First-principles data

r2SCAN predicts that Au3Cd (Pm-3m) has a calculated density of 16.21 g/cm³, a decomposition energy (negative if stable) of -5 meV atom⁻¹, a cohesive energy of 2.99 eV atom⁻¹ and a DOS at the Fermi level of 0.29 per eV per atom.
r2SCAN predicts that SmMnSbO (P4/nmm) has an effective mass of electrons of 2.48 m0.
r2SCAN+rVV10 predicts that CaPd2I6 (C2/m, monoclinic) has a magnetic moment of 0.00 μ_B/atom.
r2SCAN+rVV10 gives RbBr5 (P63/mmc, hexagonal) a lowest optical phonon frequency at Γ of 15 cm^-1 and a highest Γ-point phonon frequency including LO–TO splitting of 262 cm^-1.